PET-OMat-S (machine-learned potential) gives yavapaiite-type BaMoP2O8 (+1.6% (001) biaxial strain, out-of-plane dimension fixed) an E(ε) − E(0) of 3.878 meV per atom and a mean biaxial stress (tension positive) of 2.541 GPa.
DFT (r2SCAN) predicts that ordered Ge0.5Si0.5O2 (P21) (+1% strain applied along the [100] axis) has an E(ε) − E(0) of 0.040 meV per atom and a longitudinal stress in uniaxial tension (+) or compression (−) of 0.424 GPa.
MACE-MPA-0 (machine-learned potential) gives ordered ZrNiGe1.5Si0.5 (Pm) (shear strain of +3.6% between the [100] and [010] directions) an E(ε) − E(0) of 2.739 meV per atom and a σ_shear of 1.535 GPa.
PET-OMAD-S+D3(BJ) (machine-learned potential) gives WMo3S4Se4 (Pm) (-3% biaxial strain in the (001) plane, other dimensions held) an E(ε) − E(0) of 29.18 meV per atom and a mean biaxial stress (tension positive) of -9.432 GPa.